Calculated properties

Q: What does r²SCAN+rVV10 give for TaSiSe (P4/nmm)?
A: The layer strain upon isolation from the bulk is 0.0 %, the center-to-center distance between adjacent layers in the bulk is 9.52 Å and the shortest interlayer contact is 3.89 Å.

Q: What does r²SCAN+rVV10 give for Ta₃SeI₄Br₃ (#156)?
A: The layer strain upon isolation from the bulk is 0.0 %, the center-to-center distance between adjacent layers in the bulk is 6.63 Å and the shortest interlayer contact is 3.72 Å.